{"compound": "Ru(dmpd)2 adsorbed on Ru(10-11)", "system": "dmpd: 2,4-dimethylpentadienyl", "method": "detailed balance with unit sticking on rev-vdW-DF2", "remark": "this method missed its lab check on binding energies", "log10 of the desorption rate constant in s⁻¹ (200 °C)": 3.2, "log10 of the desorption rate constant in s⁻¹ (300 °C)": 5.6, "log10 of the desorption rate constant in s⁻¹ (400 °C)": 7.3}
{"compound": "SiH2I2 adsorbed on Si-terminated ZrSi2(021) (axes c < a < b)", "method": "detailed balance with unit sticking on optB88-vdW//rev-vdW-DF2", "remark": "the same calculation in rev-vdW-DF2 missed its lab check on binding energies; some starts fell apart, so it may be short-lived", "log10 of the desorption rate constant in s⁻¹ (200 °C)": 9.5, "log10 of the desorption rate constant in s⁻¹ (300 °C)": 10.7, "log10 of the desorption rate constant in s⁻¹ (400 °C)": 11.5}
{"compound": "adsorbed SiH3Cl on Si–Ti-terminated C54-TiSi2(131) (lattice constants ordered a < b < c)", "method": "detailed balance with unit sticking on optB88-vdW//rev-vdW-DF2", "remark": "the same calculation in rev-vdW-DF2 missed its lab check on binding energies; some starts fell apart, so it may be short-lived", "log10 of the desorption rate constant in s⁻¹ (200 °C)": 0.7, "log10 of the desorption rate constant in s⁻¹ (300 °C)": 3.4, "log10 of the desorption rate constant in s⁻¹ (400 °C)": 5.2}
{"compound": "Al(N(CH3)2)I2 adsorbate on Al3Sc(111) with mixed Al/Sc termination", "method": "detailed balance with unit sticking on RPBE//rev-vdW-DF2", "remark": "the same calculation in rev-vdW-DF2 missed its lab check on binding energies", "log10 of the desorption rate constant in s⁻¹ (200 °C)": 8.4, "log10 of the desorption rate constant in s⁻¹ (300 °C)": 10.0, "log10 of the desorption rate constant in s⁻¹ (400 °C)": 11.1}
{"compound": "ZnCl2(ads) on Rh(111)", "method": "detailed balance with unit sticking on optB88-vdW//rev-vdW-DF2", "remark": "the same calculation in rev-vdW-DF2 missed its lab check on binding energies; some starts fell apart, so it may be short-lived", "log10 of the desorption rate constant in s⁻¹ (200 °C)": -4.2, "log10 of the desorption rate constant in s⁻¹ (300 °C)": -0.8, "log10 of the desorption rate constant in s⁻¹ (400 °C)": 1.6}
{"compound": "C2H6 adsorbed on the N/Ti termination of TiN(100)", "method": "detailed balance with unit sticking on optB88-vdW//rev-vdW-DF2", "remark": "the same calculation in rev-vdW-DF2 missed its lab check on binding energies", "log10 of the desorption rate constant in s⁻¹ (200 °C)": 11.2, "log10 of the desorption rate constant in s⁻¹ (300 °C)": 11.6, "log10 of the desorption rate constant in s⁻¹ (400 °C)": 11.9}
{"compound": "NO on Al-terminated Al3Ta(110)", "method": "detailed balance with unit sticking on rev-vdW-DF2", "remark": "this method missed its lab check on binding energies", "log10 of the desorption rate constant in s⁻¹ (200 °C)": -9.9, "log10 of the desorption rate constant in s⁻¹ (300 °C)": -5.2, "log10 of the desorption rate constant in s⁻¹ (400 °C)": -1.9}
{"compound": "CoH(PF3)4 adsorbed on the Co/Si termination of CoSi(100)", "method": "detailed balance with unit sticking on optB88-vdW//rev-vdW-DF2", "remark": "the same calculation in rev-vdW-DF2 missed its lab check on binding energies", "log10 of the desorption rate constant in s⁻¹ (200 °C)": 7.7, "log10 of the desorption rate constant in s⁻¹ (300 °C)": 9.4, "log10 of the desorption rate constant in s⁻¹ (400 °C)": 10.5}
{"compound": "SiHBr3 on Si-terminated TaSi2(10-12)", "method": "detailed balance with unit sticking on optB88-vdW//rev-vdW-DF2", "remark": "the same calculation in rev-vdW-DF2 missed its lab check on binding energies", "log10 of the desorption rate constant in s⁻¹ (200 °C)": 10.9, "log10 of the desorption rate constant in s⁻¹ (300 °C)": 11.8, "log10 of the desorption rate constant in s⁻¹ (400 °C)": 12.4}
{"compound": "CH3NCH2 on Si-terminated NbSi2(10-12)", "method": "detailed balance with unit sticking on optB88-vdW//rev-vdW-DF2", "remark": "the same calculation in rev-vdW-DF2 missed its lab check on binding energies", "log10 of the desorption rate constant in s⁻¹ (200 °C)": -0.5, "log10 of the desorption rate constant in s⁻¹ (300 °C)": 2.7, "log10 of the desorption rate constant in s⁻¹ (400 °C)": 5.0}
{"compound": "MoOBr3(ads) on Mo(321)", "method": "detailed balance with unit sticking on rev-vdW-DF2", "remark": "this method missed its lab check on binding energies; some starts fell apart, so it may be short-lived", "log10 of the desorption rate constant in s⁻¹ (200 °C)": -52.8, "log10 of the desorption rate constant in s⁻¹ (300 °C)": -40.3, "log10 of the desorption rate constant in s⁻¹ (400 °C)": -31.5}
{"compound": "CH(SiI3)CHCHCHCH ring adsorbed on Ni/Si-terminated NiSi(111)", "method": "detailed balance with unit sticking on optB88-vdW//rev-vdW-DF2", "remark": "the same calculation in rev-vdW-DF2 missed its lab check on binding energies", "log10 of the desorption rate constant in s⁻¹ (200 °C)": -1.8, "log10 of the desorption rate constant in s⁻¹ (300 °C)": 2.0, "log10 of the desorption rate constant in s⁻¹ (400 °C)": 4.7}
{"compound": "SiCl4(ads) on Ir(111)", "method": "detailed balance with unit sticking on rev-vdW-DF2", "remark": "this method missed its lab check on binding energies", "log10 of the desorption rate constant in s⁻¹ (200 °C)": 11.2, "log10 of the desorption rate constant in s⁻¹ (300 °C)": 11.9, "log10 of the desorption rate constant in s⁻¹ (400 °C)": 12.3}
{"compound": "CuCl adsorbed on Al-terminated θ-CuAl2(001)", "method": "detailed balance with unit sticking on RPBE//rev-vdW-DF2", "remark": "the same calculation in rev-vdW-DF2 missed its lab check on binding energies; some starts fell apart, so it may be short-lived", "log10 of the desorption rate constant in s⁻¹ (200 °C)": -12.4, "log10 of the desorption rate constant in s⁻¹ (300 °C)": -7.5, "log10 of the desorption rate constant in s⁻¹ (400 °C)": -4.0}
{"compound": "Al(Me-amd)(C2H5)2 on the Al/Rh-terminated RhAl(110) surface", "system": "Me-amd: N,N'-dimethylacetamidinate", "method": "detailed balance with unit sticking on optB88-vdW//rev-vdW-DF2", "remark": "the same calculation in rev-vdW-DF2 missed its lab check on binding energies", "log10 of the desorption rate constant in s⁻¹ (200 °C)": 2.1, "log10 of the desorption rate constant in s⁻¹ (300 °C)": 5.5, "log10 of the desorption rate constant in s⁻¹ (400 °C)": 7.8}
{"compound": "SiHF3 adsorbed on CsCl-type RuSi(110) with Ru/Si termination", "method": "detailed balance with unit sticking on r²SCAN+rVV10//rev-vdW-DF2", "remark": "the same calculation in rev-vdW-DF2 missed its lab check on binding energies; a pose with a barely broken bond is lower; some starts fell apart, so it may be short-lived", "log10 of the desorption rate constant in s⁻¹ (200 °C)": 12.8, "log10 of the desorption rate constant in s⁻¹ (300 °C)": 13.1, "log10 of the desorption rate constant in s⁻¹ (400 °C)": 13.3}
{"compound": "CH2CCH2(ads) on Pt(111)", "method": "detailed balance with unit sticking on optB88-vdW//rev-vdW-DF2", "remark": "the same calculation in rev-vdW-DF2 missed its lab check on binding energies", "log10 of the desorption rate constant in s⁻¹ (200 °C)": -5.5, "log10 of the desorption rate constant in s⁻¹ (300 °C)": -1.4, "log10 of the desorption rate constant in s⁻¹ (400 °C)": 1.4}
{"compound": "PH3 adsorbed on Al-terminated RuAl(100)", "method": "detailed balance with unit sticking on optB88-vdW//rev-vdW-DF2", "remark": "the same calculation in rev-vdW-DF2 missed its lab check on binding energies", "log10 of the desorption rate constant in s⁻¹ (200 °C)": 10.1, "log10 of the desorption rate constant in s⁻¹ (300 °C)": 11.3, "log10 of the desorption rate constant in s⁻¹ (400 °C)": 12.1}
{"compound": "CH3C(CH2)OH(ads) on Cu(111)", "method": "detailed balance with unit sticking on rev-vdW-DF2", "remark": "this method missed its lab check on binding energies", "log10 of the desorption rate constant in s⁻¹ (200 °C)": 10.3, "log10 of the desorption rate constant in s⁻¹ (300 °C)": 11.3, "log10 of the desorption rate constant in s⁻¹ (400 °C)": 11.9}
{"compound": "CH3CH2CH3/t-MoSi2(112) (Si-terminated)", "method": "detailed balance with unit sticking on optB88-vdW//rev-vdW-DF2", "remark": "the same calculation in rev-vdW-DF2 missed its lab check on binding energies", "log10 of the desorption rate constant in s⁻¹ (200 °C)": 11.3, "log10 of the desorption rate constant in s⁻¹ (300 °C)": 11.8, "log10 of the desorption rate constant in s⁻¹ (400 °C)": 12.2}
{"compound": "Si2Cl6 adsorbed on Si-terminated Mo5Si3(110)", "method": "detailed balance with unit sticking on r²SCAN+rVV10//rev-vdW-DF2", "remark": "the same calculation in rev-vdW-DF2 missed its lab check on binding energies", "log10 of the desorption rate constant in s⁻¹ (200 °C)": 11.6, "log10 of the desorption rate constant in s⁻¹ (300 °C)": 12.5, "log10 of the desorption rate constant in s⁻¹ (400 °C)": 13.0}
{"compound": "WF5 adsorbed on W(110)", "method": "detailed balance with unit sticking on rev-vdW-DF2", "remark": "this method missed its lab check on binding energies", "log10 of the desorption rate constant in s⁻¹ (200 °C)": -21.4, "log10 of the desorption rate constant in s⁻¹ (300 °C)": -14.3, "log10 of the desorption rate constant in s⁻¹ (400 °C)": -9.4}
{"compound": "Al(CH3)BrCl adsorbed at the Al-terminated γ-TiAl(110) surface", "method": "detailed balance with unit sticking on RPBE//rev-vdW-DF2", "remark": "the same calculation in rev-vdW-DF2 missed its lab check on binding energies", "log10 of the desorption rate constant in s⁻¹ (200 °C)": 7.8, "log10 of the desorption rate constant in s⁻¹ (300 °C)": 9.4, "log10 of the desorption rate constant in s⁻¹ (400 °C)": 10.5}
{"compound": "RhH(PF3)4 on Si-terminated RhSi(011) (MnP prototype, axes b < a < c)", "method": "detailed balance with unit sticking on optB88-vdW//rev-vdW-DF2", "remark": "the same calculation in rev-vdW-DF2 missed its lab check on binding energies", "log10 of the desorption rate constant in s⁻¹ (200 °C)": 8.8, "log10 of the desorption rate constant in s⁻¹ (300 °C)": 10.3, "log10 of the desorption rate constant in s⁻¹ (400 °C)": 11.3}